optB88-vdW//rev-vdW-DF2 gives the reaction CH3NC(CH3)O* → CH3C(O)NCH2* + H* on Ni(111) (remark: not checked against measurements) a surface reaction energy ΔE, each adsorbate in its own cell of 0.06 eV.
RPBE//rev-vdW-DF2 predicts that the surface step Ir(C2H4)(ads) → Ir(ads) + C2H4(ads) on IrAl(110) with mixed Al/Ir termination (remark: this method puts whole depositions too far uphill) has a surface reaction energy ΔE, each adsorbate in its own cell of 0.73 eV.
r2SCAN+rVV10 gives the reaction O-[C3H9Si]* + Ru(EtCp)(NC4H4) → O-Ru(NC4H4)* + [C3H9Si]EtCp (Ru(EtCp)(NC4H4) = (ethylcyclopentadienyl)(pyrrolyl)ruthenium) at a full inhibitor layer of (dimethylamino)trimethylsilane (bound by SiMe3(NMe2) + H* → SiC3H9* + C2H7N; 0.7 per nm²) on methylated amorphous SiO2 (a model of SiOCH), with 2.8 Si-CH3 and 1.4 OH per nm² (1.45 nm² cell) (remark: not checked against measurements; one patch of a glass that a learned potential made; the slab may have a lower form) a reaction energy to the adsorbed products, relative to the separated reactants of 2.23 eV and a reaction energy from the separated reactants to the separated products of 3.62 eV.
r2SCAN+rVV10//rev-vdW-DF2 gives the reaction HCOOH* → COOH* + H* on Mo(110) precovered with 2.7 CH2CHCH2 per nm² (1.12 nm² cell) (remark: not checked against measurements) a surface reaction energy ΔE, each adsorbate in its own cell of -0.87 eV.
RPBE//r2SCAN+rVV10 gives the reaction MoO2Cl2 → MoO2Cl* + Cl* (dissociative adsorption) on pristine amorphous HfO2 (calculated in a cell of 1.19 square nanometers) (remark: not checked against measurements; one patch of a glass that a learned potential made) an energy change on forming the product from the separated reactants of -1.03 eV and a reaction energy (from the separated reactants to the product, at the best site found) of -1.71 eV.
r2SCAN+rVV10 gives the reaction RuCp2 → Ru(C5H5)* + C5H5* (RuCp2 = bis(cyclopentadienyl)ruthenium) on Ru(0001)-(2×2)-O (0.25 ML, hcp sites) (cell footprint 1.01 nm²) (remark: not checked against measurements) an adsorbed-product state energy with respect to the isolated reactants (with annealing of the surface) of -1.62 eV.
rev-vdW-DF2 gives CCHCHCHCCHCHC* dissociation into CHCHCHC* and CCHCHC* on Rh(111) (remark: not checked against measurements) a surface reaction energy ΔE, each adsorbate in its own cell of 0.26 eV.
rev-vdW-DF2 gives SiHCH3* -> SiCH3* + H* on PtSi(011) with Si termination, in the b < a < c setting (remark: not checked against measurements) a surface reaction energy ΔE, each adsorbate in its own cell of -0.48 eV.
r2SCAN+rVV10 gives the reaction O-H* + Ru(EtCp)2 → O-Ru(EtCp)* + EtCpH (Ru(EtCp)2 = bis(ethylcyclopentadienyl)ruthenium) at a full inhibitor layer of bis(dimethylamino)dimethylsilane (bound by SiMe2(NMe2)2 + H* → SiC4H12N* + C2H7N; 1.8 per nm²), less one molecule per cell, on a-Al2O3 (7.2 OH/nm²) (cell footprint 1.11 nm²) (remark: not checked against measurements; one patch of a glass that a learned potential made; the slab has a lower form) a reaction energy to the adsorbed products, relative to the separated reactants of 0.43 eV and a reaction energy from the separated reactants to the separated products of 1.48 eV.
optB88-vdW//rev-vdW-DF2 gives the reaction Al(N(CH3)2)2(Me-amd)* → Al(N(CH3)2)(Me-amd)* + N(CH3)2* on Al/Sc-terminated Al3Sc(111) (Me-amd: N,N'-dimethylacetamidinate) (remark: this method puts whole depositions too far uphill) a surface reaction energy ΔE, each adsorbate in its own cell of -0.36 eV.
r2SCAN+rVV10//rev-vdW-DF2 gives the step SiH4* + Cl* → SiH3* + HCl* on the Si-terminated (112) facet of the tetragonal phase of MoSi2 (remark: not checked against measurements) a surface reaction energy ΔE, each adsorbate in its own cell of 0.69 eV.
r2SCAN+rVV10//rev-vdW-DF2 predicts that the reaction SiCl2OCH(CH3)2* → CH3CH(CH3)O* + SiCl2* on Si-terminated C49-TiSi2(021) (axes a < c < b) (remark: not checked against measurements) has a surface reaction energy ΔE, each adsorbate in its own cell of -0.45 eV.
rev-vdW-DF2//r2SCAN+rVV10 gives the reaction O-H* + InCl3 → O-InCl2* + HCl (first ligand exchange) on hydroxylated rutile SnO2 (110) surface with terminal and bridging OH densities of 4.7 and 4.7 nm⁻² respectively (cell cross-section 1.29 nm² parallel to the surface) (remark: not checked against measurements; other bonds change too; sensitive to the slab's thickness) a reaction energy from separated reactants to separated products of -0.26 eV, an energy of reaction from isolated reactants to adsorbed products, before any product desorbs of -0.48 eV and an E_des (product) of 0.23 eV.
r2SCAN+rVV10//rev-vdW-DF2 predicts that Cl atom transfer from adsorbed AlH(CH3)Cl to the Al-terminated θ-CuAl2(001) surface, leaving AlH(CH3)* (remark: this method puts whole depositions too far uphill) has a surface reaction energy ΔE, each adsorbate in its own cell of 0.29 eV.
r2SCAN+rVV10//rev-vdW-DF2 predicts that H scission step SiH3OC(CH3)(CHC(CH3)(O))* → SiH2OC(CH3)(CHC(CH3)(O))* + H* on the (111) facet of Ir (remark: not checked against measurements; a lower, chelated state may have been missed; a pose with a barely broken bond is lower) has a surface reaction energy ΔE, each adsorbate in its own cell of -1.95 eV.
r2SCAN+rVV10//rev-vdW-DF2 predicts that the reaction CH3N(CH3)CH2C(CH3)O* → CH3N(CH3)CHC(CH3)O* + H* on Ni-terminated δ-Ni2Si(100) (axes b < a < c) (remark: not checked against measurements) has a surface reaction energy ΔE, each adsorbate in its own cell of -0.03 eV.